DFT results

formula	symmetry	functional	absorption of a small sphere in water (400 to 700 nm) [μm²/μm³]	absorption of a small sphere in water (700 to 1350 nm) [μm²/μm³]
Ti<sub>3</sub>Si	I4/mmm	r²SCAN	14	5.2
Zn<sub>3</sub>Pd<sub>2</sub>Ca	Cmcm	r²SCAN	26	4.6